Simulation summary

formula, symmetry, system, method, volume [Å³ per atom]
HgZnSe2, P3m1, +2.4% uniaxial strain along [1-100], Stillinger-Weber (force field), 25